Simulation summary

clean W(110), reaction RuCp2 → Ru(C5H5)* + C5H5* (RuCp2 = bis(cyclopentadienyl)ruthenium), at a gas pressure of 10 Pa, in a 1.13 nm² simulation cell; transition-state theory on rev-vdW-DF2//r²SCAN+rVV10 (remark: this method missed its lab check on sticking probabilities; a higher saddle may lie on the way; crowded by its periodic images; the adsorbed molecule has a nearly broken bond); log10 of the net rate per site in s⁻¹, ignoring competing reactions (150 °C): 4.2; log10 of the net rate per site in s⁻¹, ignoring competing reactions (250 °C): 4.2; log10 of the net rate per site in s⁻¹, ignoring competing reactions (350 °C): 4.1; log10 of the net rate per site in s⁻¹, ignoring competing reactions (450 °C): 4.1
bare TiN(100) surface, reaction Mo(PhEt)2 → C16H19Mo* + H* (by C-H scission, on the surface's metal atoms; Mo(PhEt)2 = bis(ethylbenzene)molybdenum), 1.16 nm² of surface per supercell; r²SCAN+rVV10 (remark: not checked against measurements; a structure isn't fully relaxed); reaction energy (from the separated reactants to the adsorbed products): -0.21 eV